DFT (PBEsol) run on wz-Al0.75Sc0.25N:Mg,Ti with 8.33% Mg and 8.33% Ti as percentages of all cation sites, fully relaxed, single Al28Sc12Ti4Mg4N48 SQS, single domain (remark: not checked against measurements) finished: piezoelectric constant e33 = 2.80 C/m², piezoelectric constant e31 = -0.73 C/m², piezoelectric constant e15 = -0.23 C/m², piezoelectric constant e31,f of a clamped film = -2.86 C/m²
rev-vdW-DF2 on r2SCAN+rVV10 geometries run on one Al atom on free-standing monolayer 1H-MoSe2 with two Se vacancies, one in each face and as close as they can be (remark: the same calculation in r2SCAN+rVV10 missed its lab check) finished: binding energy (at its deepest site, against the free atom, positive if bound) = 2.22 eV, energy relative to the free atom (at the transition state for passing through) = -0.71 eV, energy relative to an adatom on the pristine sheet (at its deepest site) = -0.95 eV, energy relative to an adatom on the pristine sheet (at the transition state for passing through) = 0.55 eV
r2SCAN on r2SCAN+rVV10 geometries run on amorphous Si36F8O68 representing fluorosilicate glass (SiOF) with 7 at.% F, one Cl2 molecule (remark: not checked against measurements; the glass is a bond-switching model) finished: solution energy at the lowest site (from the free gas, negative if bound, median over 5 cells) = -0.11 eV
rev-vdW-DF2 run on elementary step MoOBr2* + * → MoBr2* + O* on Mo(111) (remark: this method puts whole depositions too far uphill) finished: reaction energy (each species adsorbed separately) = -0.05 eV
HSE06 ΔSCF on r2SCAN+rVV10 geometries run on bare Si(100), with buckled dimers (p(2×2)), C atom (in C4H10Ga; bonded to 2 H, C and Ga; one of 2 alike) of reacted GaEt3 (split into C4H10Ga (on Si) and C2H5 (on Si)), coverage 0.85 per nm² (remark: not checked against measurements; other products may be lower) finished: core-level C 1s binding-energy shift (relative to C bonded to 2 H, C and Ga in gaseous GaEt3) = -0.78 eV
HSE06 on r2SCAN geometries run on amorphous In-Ga-Zn oxide (In:Ga:Zn = 3:2:1), In atom (neighbours O at 2.03, 2.12, 2.13, 2.18 and 2.29 Å; nearest metal Ga at 3.13 Å; 4.57 Å from the defect) at an O vacancy holding one H (charge 0; as H on metal; the missing O was bonded to 2 In and 1 Ga; nearest metals Ga at 1.9 Å, In at 2.0 Å, In at 2.3 Å, Ga at 3.3 Å and Zn at 3.4 Å) (remark: not checked against measurements; a learned potential made the glass; it may ionize in a larger cell; this method's Ga and In couplings were 30 to 70% too small in two measured radicals; the isotropic part lacks core polarization; this form is never the stable one in HSE06) finished: isotropic ¹¹⁵In hyperfine coupling = 87.0 MHz, principal ¹¹⁵In hyperfine value (smallest in size) = 84.0 MHz, principal ¹¹⁵In hyperfine value (middle in size) = 85.0 MHz, principal ¹¹⁵In hyperfine value (largest in size) = 93.0 MHz
DFT (PBEsol) run on rhombohedral LiO3Ta (R3c), structure type LiNbO3, compressive load ∥ [10-10], other σij = 0 finished: true compressive stress (at 0.8% compressive strain) = 1.62 GPa, true compressive stress (at 2% compressive strain) = 4.15 GPa, true compressive stress (at 4% compressive strain) = 8.58 GPa, true compressive stress (at 6% compressive strain) = 13.2 GPa, true compressive stress (at 8% compressive strain) = 18.0 GPa, true compressive stress (at 10% compressive strain) = 23.1 GPa
r2SCAN on r2SCAN+rVV10 geometries run on uncovered (111) face of rhodium, C atom (bonded to H and 2 C, and to Rh of the surface; one of 3 alike) of intact adsorbed pyridine, 1.01 nm⁻² coverage finished: Bader charge of C (ground state) = -0.09 e, Bader charge of C (with the core hole, counting its charge) = -1.20 e, adsorbate's gain of Bader electrons with the core hole (which overstates the charge transfer) = 0.85, range of the initial-state C 1s shifts over the like atoms (highest less lowest) = 0.08 eV